DFT results

Formula	System	Functional	⟨r(Ag–N_amine)⟩ [angstrom]	Mean Ag–O_carboxyl distance [angstrom]	Average Ag–O<sub>w</sub> bond distance [angstrom]	Number of H-bonds donated by the solute to the outer waters	Total number of HBs accepted from the outer solvating waters
[Ag(C<sub>10</sub>H<sub>12</sub>N<sub>2</sub>O<sub>8</sub>)(H<sub>2</sub>O)]³⁻(aq)	trigonal prismatic, singlet, ligand bound by 2 amine N and 3 carboxyl O; ligand, in any protonation state: ethylenediaminetetraacetate	B3LYP-D4/C-PCM with 12 explicit outer waters	2.492	2.615	2.524	1	14